Calculated properties

We ran LDA on Cs4Pb4I3Cl9 (Pm) (+2% biaxial strain in the (100) plane) and found that its calculated band gap Eg is 2.40 eV.
When Ca6SO2F6 (#162) is calculated with MGGAC, the calculated band gap Eg is 5.34 eV.
We ran HSE12s on Sr2TaNbN2O4 (I4) and found that its calculated band gap Eg is 2.98 eV.
When TaNbO5 (Pm) is calculated with GGA-PBEsol, the calculated band gap Eg is 1.86 eV.
When Al5InP2As4 (#156) (+1% uniaxial strain along [1-100]) is calculated with evGW@r2SCAN, the calculated band gap Eg is 1.33 eV.
When C6Al2Cl10N2S4 (P-1) (+2% uniaxial strain along [001]) is calculated with HSE06+D3, the calculated band gap Eg is 1.53 eV.
When WPBi (#139) is calculated with HSE, the calculated band gap Eg is 0.00 eV.
We ran HSE on ScS2 (#12) and found that its calculated band gap Eg is 2.40 eV.
We ran HSE on a sheet of GeBiGaTe4 and found that its calculated band gap Eg is 0.27 eV.
When cinnabar (mercury sulfide) is calculated with B3LYP, the calculated band gap Eg is 2.68 eV. As measured, HgS (P3221) has a band gap of 2.03 eV (α, direct).
When Cu4CdHgCl8 (Amm2) (on the lattice of Cu4CdHgBr8) is calculated with LDA, the calculated band gap Eg is 0.31 eV.
When ZrNb2Pt (#40) (at 6 GPa) is calculated with GGA-PBEsol, the calculated band gap Eg is 0.00 eV.
When AgBGeO4 (I-4) is calculated with vdW-DF2, the calculated band gap Eg is 1.42 eV.
When Hf5Bi4 (#87) is calculated with r²SCAN, the calculated band gap Eg is 0.00 eV.
When La4CuO7 (#12) (at 20 GPa) is calculated with vdW-DF3-opt2, the calculated band gap Eg is 0.00 eV.
When Mg4LaZn (Pmma) is calculated with LDA, the calculated band gap Eg is 0.00 eV.